[r²SCAN] CuNiLi2P2 (P-4m2, No. 115): density ρ = 4.13 g/cc, E_hull (compound itself excluded from the hull) = 179 meV atom⁻¹, E_coh = 3.51 eV atom⁻¹, DOS at EF = 0.50 per eV per atom